Calculated properties

Crystal  Symmetry  Functional  Result
Y2HfP3  I4/mmm  r2SCAN+SOC  DOS near EF (about ±0.2 eV) 0.233 states/eV per atom
Mo2As2P  Cm  DFT (r2SCAN)  DOS near EF (about ±0.4 eV) 0.391 states/eV per atom; mixing enthalpy with respect to C2/m Mo2P3 and C2/m Mo2As3 7.233 meV/atom